aluminum arsenide (AlAs), biaxially strained by -0.8% in the (111) plane
functional: PBE
hole mass (harmonic mean over directions): 0.243 m_e

rocksalt BaS (Fm-3m), biaxially strained by -0.75% in the (111) plane
functional: PBEsol
hole mass (harmonic mean over directions): 0.542 m_e
shear modulus (Hill average): 26.35 GPa
Young's modulus (Hill average): 66.89 GPa
energy relative to the unstrained cell: 0.898 meV/atom
mean in-plane stress, positive in tension: -0.548 GPa

CaF2 (Fm-3m), at 8 GPa
functional: PBEsol
hole mass (harmonic mean over directions): 1.788 m_e

rocksalt BaTe
functional: PBE+D3(BJ)
hole mass (harmonic mean over directions): 0.280 m_e

NaMgAs (P4/nmm), -2% biaxial strain in the (001) plane
functional: PBEsol
hole mass (harmonic mean over directions): 0.493 m_e
energy relative to the unstrained cell: 4.993 meV/atom
mean in-plane stress, positive in tension: -1.651 GPa

ordered Sc0.5In0.5N (P3m1)
functional: PW91+SOC
remark: doubtful
hole mass (harmonic mean over directions): 0.593 m_e

cristobalite-type BPO4 (I-4)
functional: PBEsol+D3
remark: doubtful
hole mass (harmonic mean over directions): 2.190 m_e

rutile SnO2, P = 8 GPa
functional: PBE
hole mass (harmonic mean over directions): 1.421 m_e